Computed values

With r2SCAN+rVV10, we obtain for BaGa2Te2S2 (Cccm) a linear pressure coefficient of Eg of -30.5 meV/GPa, a calculated band-gap deformation potential dE_g/d ln V of 0.89 eV, a calculated aV (lowest direct gap) of 0.43 eV and an incompressibility K of 29.3 GPa. Calculations on Ni2CoV3(PO4)6 (P1) with r2SCAN+U shifted to the HSE06 gap yield a refractive index at 589 nm for light polarized at 43° to a of 2.16, a refractive index at 589 nm nearly normal to the ab plane of 2.18 and a refractive index at 589 nm in a direction 17° from the b axis of 2.20. Calculations on NH4(HF)7F (P21/c) with r2SCAN+rVV10 yield a heat of formation of -1.49 eV/atom. Calculations on nickel(II) metaborate (C2/c) with HSE06 hybrid DFT yield a calculated electronic band gap of 5.34 eV. With r2SCAN meta-GGA, we obtain for VFePt (Cmcm) an avg. Bader vol. (V) of 10.2 Å3, an avg. Bader vol. (Fe) of 11.5 Å3 and an avg. Bader vol. (Pt) of 19.7 Å3. With HSE06 hybrid DFT, we obtain for C12H10Cl2N4Zn (C2/c) a calculated electronic band gap of 4.39 eV. Calculations on Ca6Ag5Sn (Immm) with r2SCAN meta-GGA yield a calculated Eg (with SOC) of 0.00 eV. With r2SCAN meta-GGA, we obtain for ZrVMn4 (R3m) a NN Mn–Mn separation of 2.48 Å, a Zr–Mn nearest-neighbor distance of 2.86 Å and a V–Mn nearest-neighbor distance of 2.88 Å. Calculations on Fe3Pt2 (I4/mmm) with r2SCAN meta-GGA yield an average Bader charge of Fe of 0.53 e and an average Bader charge of Pt of -0.79 e. Calculations on Mg2IrGe (P63/mmc) with r2SCAN meta-GGA (remark: metallic, and in good metals electrons carry most of the heat) yield a B/G ratio of 1.73, a longitudinal sound velocity of 5.13 km s⁻¹, a shear-wave speed cs of 2.93 km s⁻¹, an average sound velocity of 3.26 km s⁻¹, a θD of 375 K and a lower limit of lattice thermal conductivity of 0.92 W/m-K. With r2SCAN meta-GGA, we obtain for Ti2CuIn (I4/mmm) a cell volume per atom of 16.6 Å3/atom. Calculations on C3H4N2OS (P21/c) with HSE06 hybrid DFT yield a calculated smallest direct gap of 4.95 eV and a calculated Eg (with SOC) of 4.85 eV.